At the PET-OMat-S (machine-learned potential) level, the Pd-Ni compound Pd2Ni3 [C2/m, No. 12] shows a formation energy of 0.03 eV/atom.

At the BLYP level, beta-tritin tetranitride [P6_3/m, No. 176] shows a calculated smallest direct gap of 0.169 eV. Experimentally, Sn3N4 (γ, spinel, Fd-3m) has a band gap of 1.6 eV (direct, approximate).

At the PET-OMat-S (machine-learned potential) level, the (110) facet of Fe-Pt-Pd compound Fe3PtPd2 [P4/mmm, No. 123] (film 7.7 angstroms in thickness) shows a surface energy of 1.96 J/m2.

According to DFT-PBEsol, MnP-type vanadium(II) sulfide has a formation energy of -1.05 eV/atom. Measurements on VS (phase not stated) find a formation enthalpy of -45 kcal/mol (298 K).

At the r2SCAN+rVV10 level, the neutral C vacancy (next to 6 Hf) in ordered Hf0.8Zr0.2C [C2/m, No. 12] (30-atom supercell) shows a density of states within about 0.4 eV of the Fermi level of 0.149 states/eV per atom.

According to DFT-PBE, a neutral H interstitial in AlIn2P2Sb [I4mm, No. 107] (30-atom supercell) has a density of states within about 0.4 eV of the Fermi level of 0.250 states/eV per atom.

According to DFT-PBE, the (10-10) facet of indium mononitride (film 12.3 angstroms in thickness) has an ionization potential of 5.13 eV.

According to DFT-PBE, In2Ga3AlN6 (indium gallium aluminum nitride) [Cm, No. 8] has a volume of 13.0 Å³/atom.

According to TPSS, SiC [Pmm2] (under +2.4% of biaxial strain in the (010) plane) has a density of states within about 0.4 eV of the Fermi level of 0.141 states/eV per atom.

At the DFT-PBEsol level, the Mg-Ag-La compound MgAg2La [Fm-3m, No. 225] shows a volume of 22.7 Å³/atom.

According to DFT (LDA), a Sb dopant on an As site (site 2 of 3) in AlAs3Ga4P2 [Cm, No. 8] (1/9 substitution) has a substitution energy of 0.70 eV.

According to DFT-PBEsol, a slab cut parallel to the (11-20) plane of niobium(III) nitride (thickness of about 9 Å, with substitution of the outermost Nb by Ta) has a density of states within about 0.2 eV of the Fermi level of 0.555 states/eV per atom.

At the rev-vdW-DF2 level, a neutral Te-on-Se antisite (next to 1 Mo and 2 W) in WMo3Se2Te6 [Pm] (24-atom cell) shows a calculated widest gap near the Fermi level of 0.705 eV and a calculated gap between filled and empty levels of 0.705 eV.

According to optB88-vdW, MoNbSe8TaW [Pmm2, No. 25] has a volume of 22.3 Å³/atom.

According to DFT-PBE, the (110) surface of rock-salt PbSe [Fm-3m] (13.1 Å film) has an electron affinity of 3.72 eV. Experiment gives PbSe (Fm-3m) an electron affinity of 4.2 eV.

According to PET-MAD-S 1.6 (machine-learned potential), ZrTiN (zirconium titanium nitride) [Pmn2_1, No. 31] has a volume of 14.2 Å³/atom.

At the DFT-PBE level, the (101) facet of thallium monoselenide [I4/mcm, No. 140] (film 5.2 angstroms in thickness) (remark: doubtful: it includes the strain energy of another functional's geometry) shows a surface energy of 0.13 J/m2.

At the DFT-PBE level, the (100) facet of Ni-Cu-Al compound NiCuAl [Imm2, No. 44] (film 9.7 angstroms in thickness) shows a mean distance to the nearest neighbour of 2.474 Å, a distance between the film's outermost nuclei of 8.259 Å and a shortest distance between two atoms of 2.419 Å.

According to DFT-PBEsol, a Ca dopant on a Li site in layered lithium cobalt dioxide [R-3m, No. 166] (1/7 substitution) (remark: doubtful: the moment doesn't fit the electron count, so bands are partly filled on this k-mesh) has a net spin moment of the cell of 0.852 μB and a largest spin moment on one atom of 0.124 μB.

According to DFT-HSE06, O substituting for C in a sheet of C (1 in 32) has a calculated gap between filled and empty levels of 0.809 eV.

According to DFT-PBE, the (010) facet of La2NiSnO6 (lanthanum nickel tin oxide) [P2_1/c, No. 14] (film 11.6 angstroms in thickness) has a largest spin moment on one atom of 1.538 μB.

At the HSE06@PBE level, the (100) facet of GeHfO4 [Cmmm, No. 65] (film 9.8 angstroms in thickness) shows a calculated smallest direct gap of 2.263 eV.

According to PET-OMat-S (machine-learned potential), an As dopant on a Si site (next to 4 Si) in CSi3 [P-4m2, No. 115] (+1.2% biaxial strain in the (001) plane, 1/24 doping) has a substitution energy of -0.01 eV.

According to PBE+D3(BJ), the neutral In vacancy (site 1 of 4) in In4SSeTe2 [P3m1, No. 156] (32-atom supercell) has a mean outward shift of the defect site's first shell of neighbours of 0.249 Å and a largest shift of a host atom of 1.240 Å.